DFT results

formula  space group  case  functional  remark  result
HfO2  Pca21  Si on Hf's site next to Si on Hf's site, charge +1, spin 1/2, about C1 symmetry, nucleus: Si with 5 O at 1.69 to 1.81 Å, part of the defect, 1.81 Å from the atom with the most spin  PBEsol on HSE06 geometries  a lower, rearranged state exists; the electron may be partly the host's own; the isotropic part lacks core polarization  ²⁹Si Fermi contact term 26.3 MHz; A_dip(²⁹Si) (A∥ = A_iso + 2A_dip) -0.35 MHz
Si₃H₈ adsorbed on Br-precovered (6.5 nm⁻²) Si-terminated NbSi₂(10-12)  -  surface cell area 1.53 nm²  RPBE//rev-vdW-DF2  the same calculation in rev-vdW-DF2 missed its lab check on clean surfaces; the surface itself rearranges; an adsorbed state may be short-lived  adsorption energy (negative values indicate binding) 0.30 eV
cubic Y2O3  Ia-3  Ge on Y's site next to interstitial H, charge 0, C1 symmetry, local vibrational mode: the highest of 3, mainly a stretch of O-H  r²SCAN  -  kinetic energy distribution (KED) fraction for the H atom in the defect 0.94; fractional contribution to the kinetic energy of the mode from one oxygen atom located 1.00 Å from the defect hydrogen 0.06; angular deviation from ⟨111⟩ of the motion of the hydrogen atom in the defect 4 °
the reaction CoCp(CO)2* → Co(CO)2* + (Cp)* on Co/Si-terminated CoSi(100) precovered with 5.1 CH3 per nm²  -  1.56 nm² cell  r2SCAN+rVV10//rev-vdW-DF2  the same calculation in rev-vdW-DF2 missed its lab check on clean surfaces' barriers; DFT didn't follow the whole path; the slab's lower magnetic state isn't used  activation energy from the adsorbed reactant 1.49 eV; ETS relative to the gas-phase reactant -0.38 eV
a-GaZnO (Ga:Zn = 1:2)  -  Zn atom (bonded to 4 O; to 3 O without the defect; 3.23 Å from the defect) at interstitial H (charge -1; as a hydroxyl; nearest metals Zn at 2.4 Å, Zn at 2.5 Å, Zn at 2.6 Å, Zn at 2.6 Å and Ga at 3.2 Å)  r²SCAN  not checked against measurements; a learned potential made the glass; metals trap two of the electrons, and in HSE06 such forms are almost never as stable as charge +1; includes a lasting rearrangement of the glass; without the cell's charged background, about 0.2 eV higher per unit of positive charge; with the core hole its sign may differ  ΔEB(Zn 1s, initial state) with respect to the pristine-film Zn average 0.20 eV; ΔEB(Zn 1s, initial state) with respect to the same site in the defect-free cell -0.39 eV
Ni2Al3  P-3m1  K migration by the vacancy mechanism, on Al's site, paired with a vacancy of Al  RPBE on r2SCAN geometries  the same calculation in r2SCAN missed its lab check; an upper bound  diffusion activation energy at constant vacancy concentration -0.11 eV
NbC (niobium monocarbide)  Fm-3m  under [111] uniaxial tensile stress  r²SCAN  past the first instability in r2SCAN  strain perpendicular to both the pulling direction and [1-10] at 12.5% axial extension -2.5 %; strain perpendicular to both the pulling direction and [1-10] at 15% axial extension -2.9 %; strain perpendicular to both the pulling direction and [1-10] at 17.5% axial extension -3.3 %; strain perpendicular to both the pulling direction and [1-10] at 20% axial extension -3.7 %; strain perpendicular to both the pulling direction and [1-10] at 22.5% axial extension -4.2 %; strain perpendicular to both the pulling direction and [1-10] at 25% axial extension -4.7 %
cleavage of the Zr–O bond by the oxygen atom of NH₂OH in a Zr(OH)₃-OZr(OH)₃ cluster representing ZrO₂ in water  -  plus 3 explicit H2O, etchant conc. 1 M, route beginning with attachment of the incoming group to the metal  ωB97M-V/SMD//B3LYP-D4  this method missed its lab check; the metal has fewer neighbors than in many solids, so may react far more easily than its film; the metal may hold too few waters; ωB97M-V's barriers on metals are below measured ones; forms with a further bridge, which can be much lower, were left out  activation free energy at 25 °C (largest rise from the reactants or any earlier minimum) 53.9 kJ mol⁻¹; log10 of the Eyring rate constant per bond (s⁻¹) at 25 °C and 1 M etchant 3.4
fluorinated In₂O₃(111) (bixbyite) with 3.4 μ-F per nm²  -  recoil ejection of F from the surface, outermost F atom with 2 F-In bonds to the surface, 5.29 eV recoil along the outward surface normal, 1.78 nm² cell, 0 K, single trajectory  r2SCAN molecular dynamics  the fragment may still share charge with the slab where its flight was stopped  restoring force F acting on the recoiling F atom at 7.51 fs 2.16 eV/Å; restoring force F acting on the recoiling F atom at 15.91 fs 2.30 eV/Å; restoring force F acting on the recoiling F atom at 24.12 fs 1.90 eV/Å; restoring force F acting on the recoiling F atom at 35.95 fs 1.10 eV/Å; restoring force F acting on the recoiling F atom at 50 fs 0.49 eV/Å; restoring force F acting on the recoiling F atom at 63.13 fs 0.31 eV/Å
amorphous InGaZnO4 of low density (5.24 g/cm³)  -  O atom (neighbours Ga at 1.82 Å (which has 5 O), Ga at 1.89 Å (4 O), In at 2.09 Å (5 O)), defect-free, quenched sample 7, rearranged to a lower form, 1 eV broadening, energy scale calibrated to ZnO's measured peak  r2SCAN with half a core hole  not checked against measurements; a learned potential made the glass  O K-edge XANES peak height (absolute cross section, peak 1 of 2) 0.74 Mb; σ_peak (O K-edge, 2nd of 2 peaks) 1.39 Mb
clean 2×1-reconstructed Si(001) with two top layers of Ge  -  reaction SiH3CH3(g) → SiH2CH3* + H* (dissociative adsorption) at the two atoms of one dimer (bare Ge and bare Ge), 2.36 nm² surface cell  transition-state theory on rev-vdW-DF2//r2SCAN+rVV10  r2SCAN+rVV10 missed its lab check on barriers; a lower path may exist  log10 of the reaction rate per free site in s⁻¹ from the gas at 1 Torr and 400 °C -1.0; log10 of the reaction rate per free site in s⁻¹ from the gas at 1 Torr and 600 °C -0.2; log10 of the reaction rate per free site in s⁻¹ from the gas at 1 Torr and 800 °C 0.3; log10 of the reaction rate per free site in s⁻¹ from the gas at 1 Torr and 1000 °C 0.7; log₁₀ of the first-order rate constant for reaction from the adsorbed state, in s⁻¹, at 400 °C 6.8; log₁₀ of the first-order rate constant for reaction from the adsorbed state, in s⁻¹, at 600 °C 8.0
surface reaction H₂O_ads → OH_ads + H_ads on Mo(321) with 2.7 × 10¹⁴ cm⁻² of preadsorbed CH₂CHCH₂  -  surface cell area 1.11 nm²  r2SCAN+rVV10//rev-vdW-DF2  the same calculation in rev-vdW-DF2 missed its lab check on clean surfaces' barriers; any barrier to entering the layer is left out  ETS relative to the gas-phase reactant -0.40 eV
gas-phase ion-pair formation e⁻ + MgCp(OSiMe3) → Mg(OSiMe3)⁺ (rearranged) + Cp⁻ + e⁻  -  -  PBE0-D3(BJ)//ωB97X-D3(BJ)  not checked against measurements  thermodynamic energy threshold E_thr at 0 K 8.77 eV
aqueous conversion of [Ce(C2H5O7P2)(OH)(H2O)4] (dodecahedral, singlet, ligand bound by 3 phosphoryl O, protonated at alcohol O and phosphoryl O) to [Ce(C2H5O7P2)(OH)(H2O)4] (square antiprismatic, singlet, ligand bound by 1 alcohol O and 2 phosphoryl O, protonated at phosphoryl O ×2)  -  ligand, in any protonation state: 1-hydroxyethane-1,1-diphosphonate  PBE0-D3(BJ)/SMD//B3LYP-D4 with no outer waters  not checked against measurements  standard Gibbs energy change at 25 °C -2.9 kJ mol⁻¹
VSi₂ (vanadium disilicide)  P6₂22  bound O–vacancy pair, with the vacancy on the Si site,  r²SCAN  not checked against measurements  log10 of the vacancy concentration per host atom required to trap 50% of the O at 100 °C -27.4; log10 of the vacancy concentration per host atom required to trap 50% of the O at 400 °C -15.3; log10 of the vacancy concentration per host atom required to trap 50% of the O at 800 °C -9.6
zinc-blende ZnS  -  point defect Brᵢ, at the lowest point of the migration energy curve  HSE06  not checked against measurements  defect relaxation volume in charge state +1 at EF = E_VBM 35.0 Å^3; relaxation volume at charge +1, Fermi level at the bottom of the conduction band 45.2 Å^3
HfZrO4  Pc  Ti on Hf's site, net spin 0 μB at charge 0 and 1 μB at charge -1  HSE06  such barriers missed their lab check, and real ones can be far lower  classical activation energy for electron capture at charge 0, from the CC diagram 0.16 eV; nonradiative electron capture barrier in the Marcus approximation, charge state 0 before capture 0.15 eV
monoclinic gallium(III) oxide  -  Li_Ga-Cl_O complex, charge 0, spin 1/2, on the Ga site with 4 O at a mean 1.84 Å and the O site with 3 Ga at a mean 1.91 Å, about C1 symmetry, nucleus: O with 1 Li at 1.88 Å and 2 Ga at 1.89 to 2.00 Å, with the most spin  DD-PBE0 on HSE06 geometries  -  isotropic part of the ¹⁷O hyperfine tensor -61.0 MHz; anisotropic part b of the ¹⁷O hyperfine interaction (A∥ = a_iso + 2b) -125 MHz; ¹⁷O quadrupole coupling constant -12.3 MHz; Voronoi atomic spin population ρ 0.812 electrons
gaseous ZnC7H16O, the monomer of Zn4(OCH2tBu)4(Et)4  -  derived from the crystal (space group P42/n, 2 formula units per primitive cell)  rev-vdW-DF2  -  lowest normal-mode frequency (harmonic) 11 cm^-1
rhombohedral LAO  -  point defect W_La  DD-RSH-CAM  spin-orbit coupling matters here, and is left out; less sure for a partly filled d or f shell; r2SCAN misplaces the host's 4f levels; the host's gap may be too wide  (-/2-) defect level above the top of the valence band 6.00 eV; (-/2-) defect level below the bottom of the conduction band 0.42 eV
4H-silicon carbide  -  point defect Re_Si, 4H polytype, charge 0, spin 1/2, on the hexagonal site of Si, about Cs symmetry, nucleus: Si with 4 C at 1.86 to 1.89 Å, 3.11 Å from the atom with the most spin  r2SCAN on HSE06 geometries  a mean over unlike nuclei or directions; the isotropic part lacks core polarization  ²⁹Si Fermi contact term -22.5 MHz; A_dip(²⁹Si) (A∥ = A_iso + 2A_dip) -3.22 MHz
α-Al2O3  R-3c  As on Al's site, net spin 0 μB at charge -2 and 1 μB at charge -3  HISS  one charge is never the lowest (negative U); such values missed their lab check  energy released on relaxing charge state -2 from the equilibrium geometry of charge state -3 to its own 2.15 eV; SHR in charge state -2, from the geometry of charge state -3 48; effective harmonic phonon energy of the q = -2 potential energy curve in the -2/-3 configuration coordinate diagram 39 meV; energy released on relaxing charge state -3 from the equilibrium geometry of charge state -2 to its own 2.26 eV; SHR in charge state -3, from the geometry of charge state -2 53; effective harmonic phonon energy of the q = -3 potential energy curve in the -2/-3 configuration coordinate diagram 38 meV
the reaction AlCpI* → Al(Cp)* + I* on Al-terminated NiAl(100)  -  -  rev-vdW-DF2  -  Al-I bond length in the transition state (breaking bond) 3.15 Å; ν‡ (magnitude of the imaginary frequency, fixed slab) 25 cm^-1; q_Bader(ads) at the TS -3.11 e; ZPE difference between transition state and initial state -0.01 eV
amorphous indium gallium zinc oxide with an atomic ratio of In:Ga:Zn = 2:3:1  -  O atom (neighbours Ga at 1.86 Å (which has 4 O), Zn at 2.15 Å (5 O), In at 2.19 Å (5 O), In at 2.23 Å (6 O); 3.33 Å from the defect) at an O vacancy (charge 0; the missing O was bonded to 2 In and 2 Ga; nearest metals Ga at 1.7 Å, In at 1.9 Å, Ga at 2.6 Å, In at 2.7 Å and Ga at 3.6 Å)  LAK on r2SCAN geometries  such values missed their lab check; a learned potential made the glass  C_Q(¹⁷O) -2.74 MHz; quadrupole asymmetry parameter η 0.31
aqueous Si–H oxidation of SiH(OH)₂-H with peracetic acid as the oxidant  -  stepwise oxidation mechanism, 3 additional explicit waters, etchant concentration 1 mol/L  LC-ωPBE-D3(BJ)/SMD//B3LYP-D4  this method missed its lab check; in ωB97M-V/SMD it lies below a neighboring minimum, so is no barrier from that side  ΔG‡ of TS2 (2 H transfers) measured from the separated reactants at 25 °C 60.7 kJ mol⁻¹
a-GaZnO (Ga:Zn = 5:1)  -  Ga atom (bonded to 4 O; to 5 O without the defect; 3.11 Å from the defect) at an O vacancy with one H 2.8 Å away (charge -1; as H on metal; the missing O was bonded to 3 Ga; the metals nearest to the vacant site are Ga at 1.5 Å, Ga at 1.6 Å, Ga at 2.3 Å, Ga at 2.9 Å and Ga at 3.1 Å)  r²SCAN  not checked against measurements; a learned potential made the glass; metals trap two of the electrons; without the cell's charged background, about 0.2 eV higher per unit of positive charge; with the core hole its sign may differ  ΔEB(Ga 1s, initial state) with respect to the pristine-film Ga average -0.06 eV; ΔEB(Ga 1s, initial state) with respect to the same site in the defect-free cell -0.12 eV
uncoated GaN(10-10) substrate  -  ordered monolayer of the carboxylic acid C12H25NO2 (R-COOH → RCOO* + H*, R = 11-aminoundecyl, H* on a surface anion), molecules packed at 3.04 per nm², 1 to a cell  optB88-vdW on rev-vdW-DF2 geometries  this kind of calculation missed its lab check; such changes were mostly too negative  ΔWF upon coating (vacuum-level offset, band bending not included) -1.46 eV
a single Mn adatom on bare cubic TaN(100), distorted  -  -  rev-vdW-DF2  a soft, vacancy-free slab, unlike the real crystal  nearest N neighbor distance at the minimum-energy binding site 1.91 Å; perpendicular height over the clean surface's highest atom, in the most favorable site 1.41 Å; Bader charge at the lowest-energy site 0.15 e; size of the adatom's Hirshfeld spin moment at its lowest-energy binding site 3.81 μB
hydroxylated rutile SnO₂(110) with 4.7 terminal OH and 4.7 μ-OH per nm²  -  reaction OH* + phenol → OPh* + H2O (surface group's replacement), 1.29 nm² surface cell  r2SCAN+rVV10  sensitive to the slab's thickness  Sn–O distance for the bond formed in the reaction, in the product 2.05 Å
T-phase (P42/nmc) ZrO₂ (001) film with 2 layers of metal ions and vacuum on both sides  -  2 adsorbed H₂O per face per 26 Å² surface unit cell, indices based on a 3.6 × 3.6 × 5.2 Å unit cell  r2SCAN on r2SCAN+rVV10 geometries  the same calculation in r2SCAN+rVV10 missed its lab check; it may have no barrier to the lower form; only metastable  specific surface energy (mean of both faces, relative to the crystal and free H2O at 0 K) -0.03 J m⁻²; ΔE per adsorbed H₂O with respect to the clean film (negative when adsorption is favored) -1.061 eV
(01-12) facet of InF₃  -  ligand transfer F* + SiCl4 → Cl* + SiFCl3, which hands Cl to a top In atom (originally bonded to 6 F; already with 2 Cl in place of as many F), 1.17 nm² surface cell  transition-state theory on r2SCAN+rVV10  this method missed its lab check on barriers; a higher saddle may lie on the way; the saddle covers only a later part of the step  log10 of the reaction rate per free site (s⁻¹) from the gas at 1 Torr and 150 °C -10.0; log10 of the reaction rate per free site (s⁻¹) from the gas at 1 Torr and 250 °C -7.9; log10 of the reaction rate per free site (s⁻¹) from the gas at 1 Torr and 350 °C -6.4; log10 of the first-order rate constant in s⁻¹ for reaction of the adsorbed reactant at 150 °C -3.4; log10 of the first-order rate constant in s⁻¹ for reaction of the adsorbed reactant at 250 °C -0.3; log10 of the first-order rate constant in s⁻¹ for reaction of the adsorbed reactant at 350 °C 1.8
a-InGaO (In:Ga = 3:1)  -  In atom (neighbours O at 2.08, 2.13, 2.14 and 2.16 Å; H at 1.85 Å; nearest metal In at 3.26 Å; 1.85 Å from the defect) at an O vacancy holding one H (charge +1; as H on metal; the missing O was bonded to 4 In; nearest metals In at 1.9 Å, In at 2.3 Å, In at 2.6 Å, In at 2.8 Å and In at 3.3 Å)  HSE06 ΔSCF on r2SCAN geometries  not checked against measurements; a learned potential made the glass; without the cell's charged background, about 0.2 eV higher per unit of positive charge  In 3d BE shift vs. mean In BE of the defect-free film 0.35 eV